{"compound": "CsLiPaCl6", "space_group": "P-31c", "method": "HSE06", "calculated smallest direct band-gap energy E_g,dir [eV]": 3.46}
{"compound": "NaLuFeO3", "space_group": "Cmcm", "method": "r2SCAN+U", "calculated smallest direct band-gap energy E_g,dir [eV]": 1.88}
{"compound": "monoclinic TmRbP4O12", "space_group": "No. 14", "method": "HSE06", "remark": "4f levels left out", "calculated smallest direct band-gap energy E_g,dir [eV]": 7.59}
{"compound": "Ca2(O2)Cl3", "space_group": "C2/m", "method": "HSE06", "calculated smallest direct band-gap energy E_g,dir [eV]": 3.68}
{"compound": "monoclinic C8H8Br2O6", "space_group": "No. 14", "method": "HSE06", "calculated smallest direct band-gap energy E_g,dir [eV]": 3.65, "calculated electronic band gap E_g with SOC included [eV]": 3.64}
{"compound": "monoclinic U2ScBa3O9", "space_group": "No. 8", "method": "HSE06", "calculated smallest direct band-gap energy E_g,dir [eV]": 2.18}
{"compound": "PuVO3", "space_group": "P-1", "method": "HSE06", "calculated smallest direct band-gap energy E_g,dir [eV]": 2.53}
{"compound": "(PH4)(HI2)", "space_group": "Cm", "method": "r2SCAN+rVV10", "calculated smallest direct band-gap energy E_g,dir [eV]": 4.01, "calculated electronic band gap E_g with SOC included [eV]": 3.78}
{"compound": "monoclinic Sr2Na4GeP4", "space_group": "No. 9", "method": "HSE06", "calculated smallest direct band-gap energy E_g,dir [eV]": 1.34, "calculated electronic band gap E_g with SOC included [eV]": 1.34}
{"compound": "C6H13NO2", "space_group": "P1", "method": "r2SCAN+rVV10", "calculated smallest direct band-gap energy E_g,dir [eV]": 5.56}
{"compound": "orthorhombic DyPrS3", "space_group": "No. 62", "method": "r2SCAN", "remark": "4f levels left out", "calculated smallest direct band-gap energy E_g,dir [eV]": 1.05}
{"compound": "orthorhombic NiLiAsO4", "space_group": "No. 74", "method": "HSE06", "calculated smallest direct band-gap energy E_g,dir [eV]": 4.62}